{"formula": "ZrSi₂O₆", "sg": "C2, #5", "case": "-1% uniaxial deformation along [100]", "xc": "PET-OMAD-S (machine-learned potential)", "strain energy [meV/atom]": 0.248, "σ_uniaxial (tensile > 0) [GPa]": -0.500}